First-principles data

According to HSE06 hybrid DFT, L12 Pt3Ga (Pm-3m) has a N(E) within ~0.2 eV of EF of 0.543 states/eV per atom and an average band velocity magnitude at EF of 4.206 10⁵ m/s.
According to HSE12s, Li2MgZn (Fm-3m) has a volume of 17.3 A^3/atom.
At the HSE06 hybrid DFT level, AlLa2O6Y (R-3) shows a calculated min. direct gap of 6.285 eV.
According to HSE03, Ti2N (P-3m1) has a N(E) within ~0.2 eV of EF of 0.777 states/eV per atom and an average band velocity magnitude at EF of 2.768 10⁵ m/s.
According to HSE12s, RbLuTe2 (R-3m) has a calculated min. direct gap of 2.960 eV.
At the DFT (PBEsol) level, ScAgCuZn (F-43m) shows a B0 of 108 GPa.
According to r2SCAN meta-GGA, In5LuRu (P4/mmm) (on the lattice of LaRuIn5) has a phonon-induced electrical resistivity parallel to the basal plane at 300 K of 26.36 μΩ·cm, a c-axis ρe-ph at 300 K of 30.01 μΩ·cm, an e-ph coupling constant of 0.403 and a 300 K electron mean free path of 6.947 nm.
According to r2SCAN meta-GGA, AgSbSn (I4mm) (remark: doubtful) has an average band velocity magnitude at EF of 8.242 10⁵ m/s.
According to HSE06+D3(BJ), Te2Ti (P6_3mc) (+1.5% biaxial strain in the (0001) plane) has a lowest zone-centre optic mode frequency (negative when imaginary) of 31.10 1/cm.
According to r2SCAN meta-GGA, Ca2N6SrZr3 (C2/m) has a volume of 13.7 A^3/atom.
According to HLE16, KNbO3 (P4mm) (+2% uniaxial strain along [001]) has a relative permittivity εr (electronic contribution, averaged over directions) of 5.247, a polarization-averaged long-wavelength refractive index of 2.291 and a linear birefringence (e-ray index minus o-ray index) of -0.423. Experiment gives unstrained KNbO3 (Amm2) an electronic permittivity of 4.69, a refractive index of 2.33 (at 633 nm) and a size of the birefringence of 0.1478 (single crystal).
At the rev-vdW-DF2 level, GaNTi2 (R-3m) (at 5 GPa) shows a volume of 12.6 A^3/atom.
At the PBEsol+U level, anti-CdI2-type OTi2 (remark: without LO-TO splitting) shows a highest optical phonon frequency at Γ of 478 1/cm.
At the DFT (PBEsol) level, BaHMgP (P6_3mc) (-3% biaxial strain in the (0001) plane, other dimensions held) shows an ε(0) of 12.6.
At the DFT-LDA level, Co3IrNb4 (I4/mmm) (-3% uniaxial strain along [110]) shows a N(E) within ~0.2 eV of EF of 0.919 states/eV per atom, a strain energy Es of 3.338 meV/atom and a uniaxial stress (+ tensile, − compressive) of -2.364 GPa.
At the DFT (PBEsol) level, CHf2V (P6_3/mmc) (remark: without LO-TO splitting) shows a highest optical phonon frequency at Γ of 567 1/cm.